Y on Zr's site next to interstitial H in monoclinic ZrO2 (space group P21/c) (charge +1, spin 1/2, about C1 symmetry, nucleus: O with 2 Zr at 2.08 to 2.13 Å, 1 O at 2.31 Å and 1 Y at 2.47 Å, with the most spin) was studied in DD-PBE0 on HSE06 geometries (remark: a lower, rearranged state exists), where its isotropic part of the ¹⁷O hyperfine tensor equals -51.8 MHz, its electron–nuclear dipolar coupling constant T for ¹⁷O (A∥ = A_iso + 2T) equals -80.5 MHz, its eQV_zz/h at the ¹⁷O nucleus equals -9.22 MHz and its Voronoi spin population of the atom equals 0.518 electrons.

Within r²SCAN with semicore states, an O atom (bonded to 3 In and 1 Zn at 2.08 to 2.19 Å) in amorphous indium zinc oxide with an atomic In:Zn ratio of 2:1 (melt-quench model no. 5, without defects) (remark: such values missed their lab check; a learned potential made the glass) is found to have a ¹⁷O quadrupolar coupling constant C_Q of -3.45 MHz.

Within HSE06, B on Si's site next to interstitial Cr in diamond cubic Si (space group Fd-3m) (net spin 4 μB at charge +1 and 5 μB at charge 0) is found to have a (+1/0) level relative to the valence band maximum of 0.09 eV and a (+1/0) level's depth below the conduction band minimum of 1.05 eV.

Within r²SCAN+rVV10 with HSE06 band edges, Ba(Cd) in cadmium telluride CdTe (under the most favourable growth conditions for the dopant, Δμ_Ba = -3.2 eV and Δμ_Cd = 0 eV relative to the elemental phases) (remark: not converged with the cell's size; not checked against measurements) is found to have a ΔE_f(q = +1) with the Fermi energy at the VBM of 1.37 eV, a ΔE_f(q = 0) with the Fermi energy at the VBM of 1.49 eV and a ΔH_f (E_F = E_VBM + E_g/2) of 1.49 eV.

The band of the antisymmetric Ti-O stretch of O bonded to three Ti (16 modes per cell) on TiN(111) terminated by a full O layer in the next N positions, with H bound to one O in three (cell area 0.9 nm²) was studied in rev-vdW-DF2 (remark: such values missed their lab check in r2SCAN+rVV10; an idealized termination), where its intensity-weighted average harmonic wavenumber equals 407 cm-1.

Within optB86b-vdW on r²SCAN geometries, Hf diffusion via vacancies in niobium nitride NbN (space group P-6m2, #187) (occupying the Nb lattice site, associated with a missing Nb atom) (remark: not checked against measurements; activation energies built on it missed their lab check) is found to have an in-plane migration barrier, (001) plane of 3.08 eV, an upper bound on the migration barrier for three-dimensional diffusion of 3.26 eV and an E_saddle,max (solute hops) − E_min (solute–vacancy pair) of 2.64 eV.

the reaction MoF5(g) + 5/3 NH3(g) → MoN(s) + 1/3 N2(g) + 5 HF(g) was studied in r²SCAN+rVV10//rev-vdW-DF2 (remark: this method missed its lab check, putting depositions too far uphill), where its reaction energy (electronic) equals 1.33 eV, its free energy of reaction, ΔG_r, at 200 °C and a partial pressure of 1 bar for each gas equals -0.29 eV, its free energy of reaction, ΔG_r, at 300 °C and a partial pressure of 1 bar for each gas equals -0.59 eV and its free energy of reaction, ΔG_r, at 400 °C and a partial pressure of 1 bar for each gas equals -0.89 eV.

A Ga atom (bonded to 4 O; 3.39 Å from the defect) at an O vacancy holding two H (charge +2; as one H on metal and a hydroxyl; the missing O was bonded to 1 Ga and 3 Zn; nearest metals Ga at 1.6 Å, Zn at 2.1 Å, Zn at 2.1 Å, Zn at 2.6 Å and In at 3.4 Å) in amorphous phase of In-Ga-Zn-O with 1:3:6 cation stoichiometry was studied in r²SCAN (remark: such values missed their lab check; a learned potential made the glass), where its ⁷¹Ga quadrupolar coupling constant C_Q equals -19.2 MHz and its electric field gradient asymmetry parameter equals 0.88.

A Ga atom (bonded to 4 O; 2.67 Å from the defect) at interstitial H (charge -1; as a hydroxyl; nearest metals Ga at 2.4 Å, Ga at 2.6 Å, Ga at 2.7 Å, Ga at 2.7 Å and Ga at 2.8 Å) in amorphous indium gallium oxide with an atomic In:Ga ratio of 1:5 was studied in r²SCAN (remark: such values missed their lab check; a learned potential made the glass; metals trap two of the electrons, and in HSE06 such forms are almost never as stable as charge +1), where its ⁷¹Ga quadrupolar coupling constant C_Q equals -20.8 MHz and its electric field gradient asymmetry parameter equals 0.65.

The band of the Hf-O stretch of O bonded to three Hf and Si (one mode per cell) at the reacting site after the step O-H* + SiCl4 → O-SiCl3* + HCl on hydroxylated monoclinic HfO2(-111), with 2.3 terminal OH and 2.3 bridging OH per nm² (1.3 nm² cell) was studied in rev-vdW-DF2 (remark: the product may have lower forms), where its avg. bond length (stretching bonds) equals 2.302 angstrom.

Within r²SCAN, Au diffusion via vacancies in tantalum boride TaB2 (space group P6/mmm, #191) (occupying the Ta lattice site, associated with a missing Ta atom) is found to have a Bader charge on Au at the saddle point of -0.53 e, an Au magnetic moment at the saddle point of 0.04 Bohr magnetons, a transition-state relaxation volume of 11.5 Å3 and a shortest Au–B separation in the transition-state geometry of 2.09 angstrom.

Ga on Ni's site in amorphous Ni50Zr50 (mean over sites) was studied in r²SCAN (remark: not checked against measurements; a learned potential made the glass; only 2 sites gave a value), where its E_sub with μ_Ga and μ_Ni set to the bulk elements equals -0.07 eV.

An O atom (bonded to 3 Zn; to 1 In and 3 Zn without the defect; 3.39 Å from the defect) at an O vacancy with two H 4.3 Å away (charge 0; as two H on metals; the missing O was bonded to 4 In; the metals nearest to the vacant site are In at 2.2 Å, In at 2.7 Å, In at 2.7 Å, In at 2.9 Å and Zn at 3.0 Å) in amorphous indium zinc oxide with an atomic In:Zn ratio of 1:2 was studied in r²SCAN (remark: such values missed their lab check; a learned potential made the glass; includes a lasting rearrangement of the glass), where its ¹⁷O quadrupolar coupling constant C_Q equals 4.59 MHz and its electric field gradient asymmetry parameter equals 0.39.

An O atom (bonded to 3 Ga; 3.60 Å from the defect) at interstitial H (charge +1; as a hydroxyl; nearest metals Zn at 2.3 Å, Ga at 2.6 Å, Ga at 2.6 Å, Zn at 2.6 Å and Zn at 2.7 Å) in amorphous Ga-Zn oxide (Ga:Zn = 1:1) was studied in HSE06 on r²SCAN geometries (remark: such values missed their lab check; a learned potential made the glass), where its ¹⁷O quadrupolar coupling constant C_Q equals 6.52 MHz.

the isolated Mo(CO)5(py) complex splitting into Mo(CO)5 and pyridine (py: pyridine) was studied in B2GP-PLYP-D3(BJ)//ωB97X-D3(BJ) (remark: not checked against measurements), where its bond cleavage energy at 0 K equals 1.59 eV.

A Ga atom (bonded to 5 O; 3.90 Å from the defect) at interstitial H (charge -1; as H on metal; nearest metals Ga at 1.9 Å, Ga at 2.0 Å, In at 2.0 Å, Zn at 2.6 Å and In at 3.3 Å) in amorphous In-Ga-Zn oxide (In:Ga:Zn = 2:3:1) was studied in HSE06 on r²SCAN geometries (remark: such values missed their lab check; a learned potential made the glass; usually not the lowest form at this charge), where its ⁷¹Ga quadrupolar coupling constant C_Q equals 20.7 MHz.

The band of the Si-N stretch of NH2 bonded to Si (mixed with the motion of the slab's own bonds; 4 modes per cell) at the reacting site before the step N-H* + Hf(MeCp)2Me(OMe) → N-Hf(MeCp)2(OMe)* + CH4 on β-Si3N4(0001) covered with NH2 (6.0 nm⁻²) and NH (6.0 nm⁻²) (cell area 1.5 nm²) was studied in r²SCAN+rVV10, where its avg. bond length (stretching bonds) equals 1.728 angstrom and its bond-projected interatomic force constant in Cartesian coordinates equals 20.2 eV/Å².

Within HSE06 on r²SCAN geometries, an O atom (bonded to 1 In and 3 Zn; 3.44 Å from the defect) at an O vacancy holding one H (charge -1; as H on metal; the missing O was bonded to 2 In and 2 Zn; nearest metals Zn at 1.7 Å, In at 1.8 Å, Zn at 2.0 Å, In at 2.4 Å and In at 3.5 Å) in amorphous In-Ga-Zn oxide (In:Ga:Zn = 2:1:3) (remark: such values missed their lab check; a learned potential made the glass; it may ionize in a larger cell; metals trap two of the electrons, and in HSE06 such forms are almost never as stable as charge +1) is found to have a ¹⁷O quadrupolar coupling constant C_Q of -2.73 MHz.

A Zn atom (bonded to 4 O; 2.97 Å from the defect) at an O vacancy with one H 2.8 Å away (charge -1; as H on metal; the missing O was bonded to 2 In and 1 Zn; the metals nearest to the vacant site are In at 1.8 Å, Zn at 1.9 Å, In at 2.5 Å, Zn at 2.7 Å and In at 3.6 Å) in amorphous indium zinc oxide with an atomic In:Zn ratio of 5:1 was studied in r²SCAN (remark: such values missed their lab check; a learned potential made the glass; it may ionize in a larger cell; metals trap two of the electrons, and in HSE06 such forms are almost never as stable as charge +1), where its QCC C_Q for Zn-67 equals 18.8 MHz and its electric field gradient asymmetry parameter equals 0.78.

In(CH3)3 on bare Ag(111) (non-dissociative adsorption, θ = 0.87 nm⁻²) was studied in vdW-DF2 (remark: the same calculation in r2SCAN+rVV10 missed its lab check), where its E_slab+ads − E_slab − E_ads,free equals -0.51 eV.

tetragonal (P42/nmc) ZrO2 with La on 6.25% of the cation sites and compensating vacancies on 1.56% of the O sites (clamped to the polar phase's (001) plane at -2% biaxial strain, in its own lowest orientation, one quasi-random Zr30La2O63 cell) was studied in LDA (remark: the same calculation in r2SCAN+rVV10 missed its lab check), where its energy relative to the polar o-phase (Pca2_1) film equals -23.3 meV per formula unit.

the transfer of one hydrogen atom from N2H4* to the surface, leaving NH2NH*, on Ir(111) initially covered with 1.9 EtCp groups/nm² (surface cell area 1.61 nm²) was studied in r²SCAN+rVV10//rev-vdW-DF2 (remark: not checked against measurements), where its ΔE_rxn (species adsorbed separately) equals -0.16 eV.

Within PBEsol ΔSCF on r²SCAN+rVV10 geometries, a B atom (in BCl; bonded to Cl, and to 3 O of the surface) of the adsorbed product of the step O-H* + O-BCl2* → (O)2BCl* + HCl (earlier: BCl3 binds at O-H and loses Cl as HCl) on hydroxylated α-Al2O3(0001), with 15.3 bridging OH per nm² (coverage 0.73 per nm²) (remark: not checked against measurements; the product may have lower forms) is found to have a B 1s binding energy shift relative to B bonded to 3 Cl in gas-phase BCl3 of -3.34 eV.

Within transition-state theory on RPBE with PBEsol's prefactor, a single Cu adatom at a close-packed step of Nb(110) (remark: the same calculation in r2SCAN+rVV10 missed its lab check on barriers; the slab's magnetism may be an artefact; the prefactor is assumed, and may be tenfold off) is found to have a per-path rate constant for interlayer exchange down the step at 25 °C of 0.0034 s⁻¹, a per-path rate constant for interlayer exchange down the step at 100 °C of 2.9 s⁻¹, a per-path rate constant for interlayer exchange down the step at 250 °C of 6300 s⁻¹ and a per-path rate constant for interlayer exchange down the step at 400 °C of 450000 s⁻¹.

The band of the antisymmetric Hf-Cl stretch of Cl bonded to Hf (one mode per cell) at the reacting site before the step O-HfCl3* + tBuOH → O-HfCl2(OtBu)* + HCl (earlier: HfCl4 binds at O-H and loses Cl as HCl) on alpha-cristobalite SiO2 (101) surface carrying 4.9 × 10¹⁴ single silanols/cm² (cell area 1.6 nm²) was studied in r²SCAN+rVV10, where its avg. bond length (stretching bonds) equals 2.367 angstrom and its bond-projected interatomic force constant in Cartesian coordinates equals 12.0 eV/Å².

Within HSE06, Co(La) in hexagonal La2O3 (charge 0, spin 2, about Cs symmetry, nucleus: La with 7 O at 2.37 to 2.83 Å, 3.95 Å from the atom with the most spin, mean of 2 alike) (remark: hardly checked against measurements for such a metal; the isotropic part lacks core polarization) is found to have an A_iso(¹³⁹La) of 4.04 MHz and a ¹³⁹La dipolar hyperfine term A_dip (A∥ = A_iso + 2A_dip) of 0.66 MHz.

the transition state of the gas-phase ligand exchange Ir(CH2CHCHCH2)Cp + AlCl3 → Ir(CH2CHCHCH2)Cl + AlCpCl2 (S = 0 pathway, step 1 of 2) was studied in ωB97X-D3(BJ), where its d(Al–C) for the bond formed by the reaction equals 2.14 angstrom and its MBO(Al–C) for the bond formed during the reaction equals 0.65.

Within HSE06, the Y(Hf)-V(O) complex in ordered Hf0.5Zr0.5O2 (space group Pc, #7) (polar orthorhombic phase, Hf and Zr in alternate (001) planes, charge 0, spin 1/2, on the O site with 2 Hf and 1 Zr at a mean 2.11 Å, about C1 symmetry, nucleus: O with 2 Zr at 2.08 to 2.19 Å, 1 Hf at 2.10 Å and 1 Y at 3.02 Å, 4.75 Å from the atom with the most spin) is found to have a p-orbital spin population in the atom's PAW sphere of 0.013 electrons.

Re diffusion via vacancies in tantalum silicide TaSi2 (space group P6222, #180) (occupying the Ta lattice site, associated with a missing Ta atom) was studied in RPBE on r²SCAN geometries (remark: not checked against measurements), where its solute–vacancy binding energy (positive = attractive) equals 0.31 eV.

Within B2GP-PLYP-D3(BJ)//ωB97X-D3(BJ), the gas-phase ion-pair formation e⁻ + CoCp(C2Me2)(CO) → CoCp(C2Me2)⁻ + CO⁺ + e⁻ (C2Me2: 2-butyne) (remark: not checked against measurements; the double hybrid and the other functionals disagree; spin-contaminated) is found to have a reaction threshold energy from thermochemistry at 0 K of 15.08 eV.

An H atom (neighbours Ga at 1.66 Å (which has 3 O), In at 1.95 Å (4 O); nearest O at 2.70 and 2.77 Å) at an O vacancy holding one H (charge +1; as H on metal; the missing O was bonded to 1 In and 2 Ga; nearest metals Ga at 1.7 Å, In at 2.2 Å, Ga at 2.4 Å, In at 3.2 Å and Ga at 3.6 Å) in amorphous In-Ga oxide (In:Ga = 1:2) was studied in r²SCAN (remark: such values missed their lab check, which had only other elements; a learned potential made the glass), where its ²H QCC (C_Q) equals 0.069 MHz and its electric field gradient asymmetry parameter equals 0.25.

Within HSE06, the As(C)-H(i) complex in C (space group Fd-3m, #227) (total magnetic moment 0 μB for q = +2 and 1 μB for q = +1) (remark: the pair isn't bound at some charges; one vibration describes it poorly; such values missed their lab check) is found to have a Huang–Rhys S of the final charge state +2 after a vertical transition at the geometry of charge state +1 of 9.0, an effective mode energy in charge state +2, one-dimensional +2/+1 configuration coordinate of 55 meV, a Huang–Rhys S of the final charge state +1 after a vertical transition at the geometry of charge state +2 of 22 and an effective mode energy in charge state +1, one-dimensional +2/+1 configuration coordinate of 107 meV.